LDA on r²SCAN+rVV10 geometries run on a free-standing (010) film of 2 cation layers cut from polar orthorhombic (Pca21) ZrO2, polar axis c, with 2 H2O taken up on each face per 27 Å² cell (remark: the same calculation in r2SCAN+rVV10 missed its lab check; the bare film is only metastable) finished: integral adsorption energy per H2O, starting from the uncovered film (negative for exothermic uptake) = -1.850 eV
r²SCAN on r²SCAN+rVV10 geometries run on a free-standing (011) film of 12 cation layers cut from polar orthorhombic (Pca21) Hf0.5Zr0.5O2, polar axis c, Hf and Zr in alternate planes, 1×2 cell, with 1 × (O²⁻ added on the positive face and O²⁻ taken off on the negative face) per 75 Å² cell (remark: not checked against measurements; the bare film is only metastable) finished: ΔE per added surface charge pair vs. the bare slab (ΔE < 0 is favorable) = -3.395 eV
r²SCAN on r²SCAN+rVV10 geometries run on t-HfO2 (001) slab in vacuum (P42/nmc, 6 cation layers), indexed with a = 3.6 Å, b = 3.6 Å, c = 5.2 Å, coverage of 1 NH3 per 25 Å² on each surface (remark: not checked against measurements; the film left that phase as it relaxed, and what it became depends on the search; the bare film is only metastable) finished: integral adsorption energy per NH3, starting from the uncovered film (negative for exothermic uptake) = -1.681 eV